First-principles data

crystal & symmetry & system & functional & remark & result \\
\hline
magnesium oxide & - & Sc–Sc complex (Sc_Mg–Sc_Mg) & PBE0 & - & association energy for Sc_Mg^+ + Sc_Mg^+ → (Sc_Mg–Sc_Mg)^2+ (isolated defects minus complex) -0.50 eV; association energy for Sc_Mg^0 + Sc_Mg^+ → (Sc_Mg–Sc_Mg)^+ (isolated defects minus complex) 0.65 eV; association energy for Sc_Mg^0 + Sc_Mg^0 → (Sc_Mg–Sc_Mg)^0 (isolated defects minus complex) 0.86 eV \\
Cu2HgSnS4 & I-42m & (1 0 1) face, top layer half a layer of Hg, then S & r²SCAN & - & surface energy 0.46 J/m^2 \\
hafnon (hafnium silicate) & - & P–H complex (P_Si–H_i) & HSE & - & μ_spin(q = +2) 0 μB; μ_spin(q = 0) 0 μB; μ_spin(q = -2) 0 μB \\
Ba2YAlSe5 & P-1 & Mg atom occupying an Al lattice site (Mg_Al) & r2SCAN+rVV10 with HSE06 band edges & further charges may be stable & emission bandwidth at 300 K for electron capture by a center of charge 0 0.45 eV \\
BaLa2MnS5 & I4/mcm & Ba and La on each other's sites, charge: 0 & r²SCAN & - & E_f (close antisite pair) 1.25 eV \\
NbS3 & P21/c & - & r2SCAN+rVV10 & - & layer thickness d (between outermost atomic centres) 6.22 Å; repeat distance per layer in the bulk 9.11 Å; shortest interlayer contact distance d_min 3.55 Å \\
monoclinic hafnia & P21/c & Al–F complex (Al_Hf–F_i) & HSE & Al_Hf–F_i can rearrange into a lower defect; F_i can rearrange into a lower defect & association energy for Fermi level in the middle of the gap (isolated defects minus complex) 0.08 eV; association energy for Fermi level at the conduction band minimum (isolated defects minus complex) 0.08 eV \\
zinc gallium selenide & P-42m & Li atom occupying a Zn lattice site (Li_Zn) & r2SCAN with HSE06 band edges & further charges may be stable & zero-phonon line for electron capture in charge state 0 1.56 eV; dFC (electron capture, initial charge state 0) 0.55 eV; mean phonon energy of the q → q − 1 electron-capture transition with q = 0 22 meV; lower bound on the electron–phonon coupling strength (Huang–Rhys S) for electron capture at defect charge 0 25.3; classical nonradiative multiphonon (NMP) barrier for electron capture in charge state 0 0.46 eV; peak emission energy Eem for electron capture at charge 0 (if radiative) 1.01 eV \\
ScTiSbO6 & P-31c & Cr atom occupying a Sc lattice site (Cr_Sc) & r2SCAN with HSE06 band edges & - & (3+/2+) triple donor level above the valence band 1.05 eV; (3+/2+) triple donor level below the conduction band 3.38 eV; (2+/+) double donor level above the valence band 1.08 eV; (2+/+) double donor level below the conduction band 3.35 eV; (+/0) donor level above the valence band 1.48 eV; (+/0) donor level below the conduction band 2.96 eV \\
ZnGeAsP & Cc & C atom occupying an As lattice site (C_As), Δμ at the growth limit of lowest defect ΔHf & r2SCAN with HSE06 band edges & - & ΔHf (EF = E_VBM + Eg/2) 1.91 eV \\
Sr2Hf3O8 & C2/m & antisite Sr on the Hf sublattice (Sr_Hf), Wyckoff site 4h, x = 0, y = 0.26, z = 0.5 & r2SCAN with HSE06 band edges & - & emission bandwidth at 300 K for electron capture by a center of charge -1 0.68 eV \\
EuPd2P2 & I4/mmm & (1 0 1) face, top layer half a layer of Eu, then Pd & r²SCAN & - & mean of the two principal surface stresses (tension positive) 1.0 N/m \\
AgBiFe2O6(O2) & P1 & (-1 1 2) face, top layer Ag, then O, from the bulk band edges & r²SCAN & - & valence band maximum below the vacuum level 5.84 eV \\
LaPd2Ga & Pnma & neutral vacancy on the Ga sublattice (V_Ga), Ga-rich chemical potentials & r²SCAN & - & E_f 2.02 eV \\
CaRh2Si2 & I4/mmm & (101) surface, ending in Ca over Rh & r²SCAN & - & electron work function 2.52 eV \\
CaPtGa2 & Cmcm & neutral vacancy on the Ca sublattice (V_Ca), Ca-rich chemical potentials & r²SCAN & - & E_f 2.78 eV \\
Sr2MgBiSb & Cmc21 & C on Sb's site & r2SCAN+rVV10 with HSE06 band edges & - & (0/−) acceptor level above the valence band 0.49 eV; (0/−) acceptor level below the conduction band 0.68 eV \\
ordered Ge0.1875Si0.8125 & P1 & Al atom occupying a Ge lattice site (Al_Ge), Wyck. 1a, frac. coords. 0.5 0.82 0.06 & r2SCAN with HSE06 band edges & - & (0/−) acceptor level above the valence band 0.03 eV; (0/−) acceptor level below the conduction band 1.07 eV \\
Rb3Ac2BiS6 & C2/m & antisite Bi on the Ac sublattice (Bi_Ac) & r2SCAN+rVV10 with HSE06 band edges & further charges may be stable & ZPL energy for hole capture by the -4 charge state 2.72 eV; lattice relaxation energy for hole capture by the -4 charge state 0.61 eV; average phonon energy for hole capture in charge state -4 20 meV; lower bound to the Huang-Rhys S factor for hole capture at a centre in charge state -4 30.1; crossing-point barrier for nonradiative multiphonon hole capture by the center in charge state -4 1.85 eV; emission peak energy for radiative hole capture in charge state -4 2.12 eV \\
rutile iridium oxide & - & dilute Ge solute & r²SCAN & it replaces Ir & E_sol at the solubility limit 0.45 eV; solute-induced volume change -3.5 Å³ per solute atom \\
HgCd2SeS2 & Cmc21 & (3 1 0) face, top layer HgCd2SeS2, then HgCd2SeS2, from the bulk band edges & r2SCAN+rVV10 & - & electron affinity (EA) 5.25 eV \\
SrCu2O2 & I41/amd & Tm atom occupying a Sr lattice site (Tm_Sr) & r2SCAN with HSE06 band edges & 4f levels left out & (+/−) transition level above the valence band 3.04 eV; (+/−) transition level below the conduction band 0.15 eV \\
marcasite iron ditelluride & - & (0 1 0) face, top layer Te, then Fe & r²SCAN & - & electron work function 4.81 eV \\
AuTe2Cl & Cmcm & (010) surface, ending in Cl over 2 Te & r2SCAN+rVV10 & - & surface energy 0.48 J/m^2 \\
LaAsS & Pnma & dilute Si solute & r²SCAN & it replaces As & E_sol at the solubility limit 0.97 eV; solute-induced volume change 0.6 Å³ per solute atom; magnetic moment m of the solute 0.2 μB \\
Ba2NiRhSi2 & P-4m2 & - & r2SCAN+rVV10 & - & layer thickness d (between outermost atomic centres) 5.78 Å; monolayer strain on release from the crystal 0.2 %; repeat distance per layer in the bulk 10.14 Å; shortest interlayer contact distance d_min 5.04 Å \\
ferroelectric lithium niobate & - & Al atom occupying a Li lattice site (Al_Li) & r2SCAN with HSE06 band edges & further charges may be stable & (2+/+) double donor level above the valence band 4.41 eV; (2+/+) double donor level below the conduction band 0.62 eV \\
Ba2SrSeO6 & Fm-3m & La on Sr's site, in the growth that favours it most & r2SCAN with HSE06 band edges & - & ΔHf (EF = E_VBM + Eg/2) 0.60 eV \\
Fe5CoAl6 & P2/m & (0 1 0) face, top layer 3 Fe, then 3 Al & r²SCAN & - & electron work function 4.23 eV \\
CuGa3As2Se2 & P-4m2 & (0 0 1) face, top layer half a layer of Cu, then Se & r²SCAN & - & surface relaxation Δz of the outer Cu atoms (relative to the slab center, outward positive) -1.14 Å \\
LuRu3O9 & P21/m & (0 0 1) face, top layer half a layer of Ru, then O & r²SCAN & - & surface relaxation Δz of the outer Ru atoms (relative to the slab center, outward positive) -1.11 Å \\
ottemannite tin sesquisulfide & - & neutral vacancy on the Sn sublattice (V_Sn), Sn-rich growth conditions, 4c site at fractional coordinates (0.02, 0.25, 0.17) & r2SCAN+rVV10 & - & E_f 2.52 eV \\